formula, space group, functional, E_f [eV/atom], measured
LiHf3Te6, P-3m1, optB86b-vdW, -0.85, -
Rb2BaO2, "Pbcn, no. 60", DFT (r2SCAN), -1.71, -
Bi2In2Se5, "P-3m1, no. 164", r2SCAN+rVV10, -0.53, -
Sc6In2O, Fm-3m, DFT (r2SCAN), -1.04, -
Rb2SeCl6, "Fm-3m, no. 225", DFT (r2SCAN), -1.33, -
CsPN2, "C2/c, no. 15", DFT (r2SCAN), -0.68, -
SrPd4Sb2, P42/mnm, DFT (r2SCAN), -0.67, -
GaAl2P3, Imm2, DFT (r2SCAN), -0.67, -
Mo2C, P-31m, DFT (r2SCAN), -0.11, Mo2C (phase not stated): formation enthalpy = -45.56 kJ/mol (298 K)
CuAgZn2, "Fm-3m, no. 225", DFT (r2SCAN), -0.02, -
Ba3AsP2, "P-62m, no. 189", r2SCAN+rVV10, -1.25, -
CsP3O8, "P-1, no. 2", DFT (r2SCAN), -2.23, -